First-principles data

Calculations on baddeleyite-type TiO2 (space group P21/c) with r2SCANh yield a calculated direct gap Eg^dir of 3.68 eV, a density of 4.61 g/cm3 and an energy relative to the most stable decomposition products of 47 meV/atom. Measurements on TiO2 (P21/c) find a density of 4.72 g/cm³ (akaogiite). Measurements on TiO2 (anatase, I41/amd) find a smallest direct gap of 3.5 eV. With DFT-r2SCAN, we obtain for cubic GaNiCoFe (space group No. 216) a calculated band gap Eg of 0.00 eV.